Computed values

formula; space group; case; theory; remark; result
tetragonal Y4ZrN5; I4/m; neutral vacancy on the Y sublattice, supercell of 30 atoms; r2SCAN+SOC; -; DOS near EF (about ±0.4 eV) 0.015 states/eV per atom
rhombohedral PtB; R-3m; -; r2SCAN; doubtful; DOS near EF (about ±0.4 eV) 0.215 states/eV per atom
rhombohedral Nb2AuC; R-3m; Cd-on-Au substitution, 1-in-7 replacement; LDA; -; DOS near EF (about ±0.4 eV) 0.533 states/eV per atom
monoclinic ZrTiTa2Si8; C2; Nb-on-Ta substitution, 1-in-6 replacement; SG4; -; DOS near EF (about ±0.4 eV) 0.423 states/eV per atom
hexagonal Hf5GaSb3; P63/mcm; Ge-on-Ga substitution, 1-in-4 replacement; r2SCAN; -; DOS near EF (about ±0.4 eV) 0.384 states/eV per atom
rhombohedral Fe6CoNi; R-3m; neutral vacancy on the Fe sublattice (next to 1 Co, 4 Fe and 3 Ni), supercell of 32 atoms; r2SCAN+rVV10; -; "DOS near EF (about ±0.4 eV) 0.505 states/eV per atom; spin polarisation of the electronic states near the Fermi level -47.33 %; net spin magnetic moment per cell 73.86 Bohr magnetons; maximum atom-resolved spin moment 3.057 Bohr magnetons"
γ′-Ni3Al; Pm-3m; Fe substituting for Al, 25% Fe; PBEsol+SOC; -; "DOS near EF (about ±0.4 eV) 0.895 states/eV per atom; net spin magnetic moment per cell 7.005 Bohr magnetons; maximum atom-resolved spin moment 2.870 Bohr magnetons; max. abs. orbital moment on a single atom 0.048 Bohr magnetons"
monoclinic LaCr4Al8; C2/m; Si-on-Al substitution (14-fold site), 1-in-16 replacement; mBEEF; -; "DOS near EF (about ±0.4 eV) 0.576 states/eV per atom; spin polarisation of the electronic states near the Fermi level -7.62 %; net spin magnetic moment per cell 9.986 Bohr magnetons; maximum atom-resolved spin moment 1.453 Bohr magnetons"
cubic TiPdZnAl; F-43m; neutral Pd-on-Zn antisite, supercell of 32 atoms; SCAN+rVV10; -; DOS near EF (about ±0.4 eV) 0.446 states/eV per atom
orthorhombic Ca2RhNi3Sb4; C222; -; HSE06; -; DOS near EF (about ±0.4 eV) 0.419 states/eV per atom
anti-CdI2-type Ti2O; P-3m1; Au-on-Ti substitution, 12.5% Au doping; GFN1-xTB (tight binding); -; DOS near EF (about ±0.4 eV) 2.337 states/eV per atom
monoclinic MnFe4Pt3Ni2; C2/m; Cu-on-Ni substitution, 1-in-6 replacement; PBEsol; -; "DOS near EF (about ±0.4 eV) 0.956 states/eV per atom; spin polarisation of the electronic states near the Fermi level -9.89 %; net spin magnetic moment per cell 48.16 Bohr magnetons; maximum atom-resolved spin moment 3.067 Bohr magnetons"
La6AsP2Te3; P-1; Se substituting for P, 1 in 8; r2SCAN; -; DOS near EF (about ±0.4 eV) 0.426 states/eV per atom
tetragonal HfZrGe2As2; P4mm; neutral vacancy on the As sublattice (9-fold site), supercell of 24 atoms; PBEsol; -; DOS near EF (about ±0.4 eV) 0.390 states/eV per atom
Ba2Ir2BSn2; C2/m; -; vdW-DF3-opt1; -; DOS near EF (about ±0.4 eV) 0.436 states/eV per atom
hexagonal ZrRu17; P-6m2; long dopant–dopant distance; optB88-vdW; -; DOS near EF (about ±0.4 eV) 0.918 states/eV per atom
triclinic BaAu11Zn; P-1; neutral vacancy on the Au sublattice (next to 10 Au), supercell of 26 atoms; r2SCAN; -; DOS near EF (about ±0.4 eV) 0.269 states/eV per atom
SrGa3Al4; P4/mmm; Si substituting for Al, 1 in 16; PBEsol; -; DOS near EF (about ±0.4 eV) 0.286 states/eV per atom
tetragonal V5RuGa2; P-4m2; -; vdW-DF2; -; DOS near EF (about ±0.4 eV) 1.157 states/eV per atom
LaTa2Ir2; I4/mmm; -; HSE06; -; DOS near EF (about ±0.4 eV) 0.506 states/eV per atom
Mo2Se3Te; Pm; W substituting for Mo (next to 2 Mo, 5 Se and 1 Te), 1 in 8; MS0; -; DOS near EF (about ±0.4 eV) 0.235 states/eV per atom
Ti2Mo2SeTe7; P3m1; Bi substituting for Te (site 2 of 7), 1 in 21; r2SCAN+rVV10; -; DOS near EF (about ±0.4 eV) 0.374 states/eV per atom
trigonal YCoGa; P31m; Hg-on-Ga substitution, 1-in-9 replacement; r2SCAN; doubtful: the cells may differ in a second way, such as a distortion that only some of them made, so their differences needn't come from the stated change; DOS near EF (about ±0.4 eV) 0.811 states/eV per atom
monoclinic IrAgBi2O8; P2/m; neutral Ir-on-Bi antisite, supercell of 24 atoms; vdW-DF3-opt2; -; DOS near EF (about ±0.4 eV) 0.531 states/eV per atom
cubic FeW3; Fm-3m; Ru-on-W substitution (next to 8 W), 1-in-24 replacement; r2SCAN; -; "DOS near EF (about ±0.4 eV) 0.698 states/eV per atom; spin polarisation of the electronic states near the Fermi level 25.74 %; net spin magnetic moment per cell 17.17 Bohr magnetons; maximum atom-resolved spin moment 2.459 Bohr magnetons"
orthorhombic VPt2Pd6; Fmmm; neutral vacancy on the Pd sublattice (next to 8 Pd, 2 Pt and 2 V), supercell of 27 atoms; PBEsol; -; DOS near EF (about ±0.4 eV) 0.978 states/eV per atom
orthorhombic Sn4Sb2TeSe; Fmm2; -; r2SCAN+SOC; -; DOS near EF (about ±0.4 eV) 0.412 states/eV per atom
tetragonal TiPt9Pd2; P4/mmm; Ag-on-Pd substitution, 1-in-4 replacement; HSEsol; -; DOS near EF (about ±0.4 eV) 0.712 states/eV per atom
SnGe2; Pmm2; Bi substituting for Sn (site 2 of 4), 1 in 8; TASK; -; DOS near EF (about ±0.4 eV) 0.162 states/eV per atom
tetragonal Sr2Pd4Zn3Al; P-4m2; Tl-on-Al substitution, 1-in-4 replacement; PBEsol; -; DOS near EF (about ±0.4 eV) 0.400 states/eV per atom
tetragonal Zr2Fe2In; P4/mbm; W-on-Zr substitution, 1-in-12 replacement; HISS; doubtful: the cells may be in different spin or electronic states, so their differences needn't come from the stated change; "DOS near EF (about ±0.4 eV) 0.405 states/eV per atom; spin polarisation of the electronic states near the Fermi level 2.83 %; net spin magnetic moment per cell 25.34 Bohr magnetons; maximum atom-resolved spin moment 3.155 Bohr magnetons"
tetragonal Cu15In4; P4/mmm; -; r2SCAN; -; DOS near EF (about ±0.4 eV) 0.300 states/eV per atom